We ran r²SCAN on the (001) surface plane of Li$_3$IrPd$_4$Cd$_4$In$_4$ (space group P4/mmm, tetragonal) and found that its E$_{ad}$ (intact CH$_4$, r2SCAN) is -0.11 eV. We ran r²SCAN on the (100) surface of ZrNi8InGa6 (space group P4/mmm) and found that its E$_{ad}$ (intact CH$_4$, r2SCAN) is -0.33 eV. We ran r²SCAN on the (110) surface plane of ZrOsTe (space group F$\bar{4}$3m, cubic) and found that its E$_{ad}$ (intact CH$_4$, r2SCAN) is -0.25 eV. We ran r²SCAN on the (104) surface plane of Ca$_3$Zr$_5$O$_{13}$ (space group P$\bar{1}$, triclinic) and found that its E$_{ad}$ (intact CH$_4$, r2SCAN) is -0.25 eV. When the (11$\bar{2}$0) surface plane of La$_3$BeAlO$_7$ (space group P6$_3$, hexagonal) is calculated with r²SCAN, the E$_{ad}$ (intact CH$_4$, r2SCAN) is -0.23 eV. We ran r²SCAN on the (100) surface of Ru3OsGeSi3 (space group P21) and found that its E$_{ad}$ (intact CH$_4$, r2SCAN) is -0.19 eV. When the cubic Eu3PtCl3 (100) surface (space group I4132, #214) is calculated with r²SCAN, the E$_{ad}$ (intact CH$_4$, r2SCAN) is -0.17 eV. We ran r²SCAN on the (10-1) surface of La4Ni3IrAl4 (space group Pm) and found that its E$_{ad}$ (intact CH$_4$, r2SCAN) is -0.16 eV. When the (10$\bar{1}$0) surface plane of TiSi$_{15}$C$_{16}$ (space group P3m1, trigonal) is calculated with r²SCAN, the E$_{ad}$ (intact CH$_4$, r2SCAN) is -0.48 eV. We ran r²SCAN on the (110) surface plane of Ca$_3$Ni$_3$Bi$_4$ (space group I$\bar{4}$3d, cubic) and found that its E$_{ad}$ (intact CH$_4$, r2SCAN) is -0.22 eV. We ran r²SCAN on the (10$\bar{1}$0) surface plane of La$_3$OsIr$_2$In$_3$ (space group P$\bar{6}$2m, hexagonal) and found that its E$_{ad}$ (intact CH$_4$, r2SCAN) is -0.16 eV. We ran r²SCAN on the (100) surface plane of LiMg$_{31}$O$_{32}$ (space group Pm$\bar{3}$m, cubic) and found that its E$_{ad}$ (intact CH$_4$, r2SCAN) is -0.09 eV. We ran r²SCAN on the (110) surface plane of trirutile MgTa$_2$O$_6$ and found that its E$_{ad}$ (intact CH$_4$, r2SCAN) is -0.30 eV. When the (112) surface plane of PaNiRhGa$_2$ (space group P4/nmm, tetragonal) is calculated with r²SCAN, the E$_{ad}$ (intact CH$_4$, r2SCAN) is -0.29 eV. We ran r²SCAN on the (0001) surface of Rh5Ge3 (space group P63/mcm) and found that its E$_{ad}$ (intact CH$_4$, r2SCAN) is -0.41 eV. We ran r²SCAN on the (001) surface plane of MgB$_2$C$_2$ (space group Pbcm, orthorhombic) and found that its E$_{ad}$ (intact CH$_4$, r2SCAN) is -0.29 eV.